DFT results

When an As_O center in sapphire (Al2O3) (charge state +5, As relaxed off-center, resembling an interstitial–vacancy pair) is calculated with r2SCAN meta-GGA, the As displacement from the ideal lattice site is 1.14 Å.

We ran r2SCAN meta-GGA on an As_Al center in wurtzite AlN (P6_3mc) (net charge +2 e) and found that its As displacement from the ideal lattice site is 0.00 Å.

When an As_C center in cubic C (Fd-3m) (net charge +1 e) is calculated with r2SCAN meta-GGA, the As displacement from the ideal lattice site is 0.00 Å.

We ran r2SCAN meta-GGA on an As_O center in B1 MgO (q = +1, spin state 2S = 2) and found that its As displacement from the ideal lattice site is 0.00 Å.

When an As_Ga center in β-Ga2O3 (Ga_oct site, defect charge +2) is calculated with r2SCAN meta-GGA, the As displacement from the ideal lattice site is 0.05 Å.

When an As_O center in wurtzite ZnO (P6_3mc) (uncharged, spin magnetic moment 1 μB) is calculated with r2SCAN meta-GGA, the As displacement from the ideal lattice site is 0.06 Å.

We ran r2SCAN meta-GGA on As on B's site in BN (F-43m) (neutral) and found that its As displacement from the ideal lattice site is 0.36 Å.

We ran r2SCAN meta-GGA on an As_In center in bixbyite In2O3 (Ia-3) (S6 site of the In sublattice, net charge +2) and found that its As displacement from the ideal lattice site is 0.00 Å.